Within RPBE//rev-vdW-DF2, the reaction Ru(dmbd)(CO)3* → Ru(CO)3* + dmbd* on Ru(10-15) precovered with 1.2 dmbd per nm² (1.69 nm² cell, dmbd: 2,3-dimethylbutadiene) is found to have an energy of the transition state relative to the gas-phase reactant of -0.39 eV.

Within rev-vdW-DF2, the loss of one H atom from adsorbed HCOOH to the Mo(321) surface, leaving HCOO* and H*, at a N(CH₃)₂ precoverage of 3.6 per nm² (slab area 1.11 × 10⁻¹⁴ cm² per cell) (remark: this method missed its lab check on clean surfaces' barriers; any barrier to entering the layer is left out) is found to have an energy of the transition state relative to the gas-phase reactant of -1.00 eV.

the reaction IrH(CO)4* → IrH(CO)3* + CO* on Ir(111) precovered with 5.8 NH per nm² (1.03 nm² cell) was studied in optB88-vdW//rev-vdW-DF2 (remark: the same calculation in rev-vdW-DF2 missed its lab check on clean surfaces' barriers; the layer rearranges into a higher form than its reference, and a lower one may exist; an earlier saddle may be higher), where its energy of the transition state relative to the gas-phase reactant equals -2.54 eV.

the reaction Rh(C2H4)2(acac)* → Rh(C2H4)(acac)* + C2H4* on Rh(111) precovered with 23.5 B per nm² (1.57 nm² cell, acac: acetylacetonate) was studied in RPBE//rev-vdW-DF2 (remark: the layer has a lower arrangement that the search missed; the surface itself rearranges; the search may have missed a lower arrangement of the layer), where its energy of the transition state relative to the gas-phase reactant equals 0.22 eV.

the reaction Si₂Cl₆* → 2 SiCl₃* on Si-terminated CoSi₂(111) precovered with 1.8 PF₃ per nm² (slab area 1.12 × 10⁻¹⁴ cm² per cell) was studied in RPBE//rev-vdW-DF2 (remark: a lower path, on which other bonds change too, may exist; only an estimate, as no saddle converged), where its energy of the transition state relative to the gas-phase reactant equals 3.60 eV.